- Sc3YAs3S (space group #38): PET-OMAD-S (machine-learned potential) bulk modulus K 88 GPa
- AgPdY2 (space group #38): PET-OMat-S (machine-learned potential) bulk modulus K 73 GPa